DFT results

Be$_4$B/Si(110) was studied in r²SCAN with HSE06 band edges (remark: this method failed its lab check), where its electron barrier equals 0.25 eV and its hole barrier equals 0.87 eV.